First-principles data

- Ga5AsNSb3 (Cm): SevenNet-0 (machine-learned potential) Γ-point frequency of the computational cell's topmost phonon branch 340.2 cm^-1
- TaMoS2Se2, point defect P_S (next to 2 Mo and 1 Ta) in a sheet, site fraction 1/12: DFT-HSE06 N(E) within ~0.4 eV of EF 0.277 states/eV per atom